Computed values

When Zr at the [1-100](11-21) STGB in hcp Ru (tilt axis [1-100], boundary plane (11-21)) (Ru substitutional site, 0.7 Å off the boundary plane, 1 solute/0.84 nm²) is calculated with DFT-r2SCAN (remark: this method missed its lab check), the dopant or impurity segregation energy, bulk Ru substitutional site as zero (negative if trapped) is -0.49 eV.